Simulation summary

Within DFT (r2SCAN), Ag1 Co2 Nb4 (space group Cmmm) is found to have an average volume per atom of 15.4 Å3/atom.
Within DFT-PBEsol, kesterite CuAgZnSnS4 is found to have a θ_D from elastic constants of 271.8 K.
Within r2SCAN+D3(BJ)-ATM+SOC, the (100) surface plane of PtB (platinum monoboride) (space group I4/mmm) (film thickness 7.6 Å) is found to have a surface energy σ of 2.35 J/m2.
At2 C1 Lu2 (space group P-3m1) was studied in rev-vdW-DF2, where its density of states N(E) averaged over approximately E_F ± 0.2 eV equals 0.098 states/eV per atom.
Within vdW-DF-C09, the Hf5 Sb2 Sn1 (101) surface (space group I4/mcm) (film thickness 10.0 Å) is found to have a density of states N(E) averaged over approximately E_F ± 0.2 eV of 0.850 states/eV per atom.
BaBiBO4 (barium bismuth oxyborate) (space group P-1) was studied in DFT-PBEsol, where its calculated largest energy gap near the Fermi level equals 3.039 eV and its calculated electronic gap between occupied and empty levels equals 3.039 eV.
Within hybrid DFT (HSE06), a neutral Si antisite on the Pt site (3-fold site) in Pt4 Si3 Sr2 (space group C2) (36-atom supercell, elemental reference states) (remark: doubtful: it includes the strain energy of another functional's geometry) is found to have a formation energy E_f of 1.39 eV.
Within mBEEF, a Nb-on-Cd substitution in černýite (copper cadmium tin sulfide) (1 in every 4 substituted) is found to have a calculated electronic gap between occupied and empty levels of 0.000 eV.